Computed values

HfO2 in Pca21, Sc on Hf's site next to Ti on Hf's site, charge 0, spin 1/2, about C1 symmetry, nucleus: Ti with 7 O at 1.98 to 2.28 Å, part of the defect, 2.03 Å from the atom with the most spin
functional: r2SCAN on HSE06 geometries
remark: not checked against measurements; a lower, rearranged state exists; the electron may be partly the host's own
quadrupole coupling eQVzz/h of ⁴⁷Ti: 23.5 MHz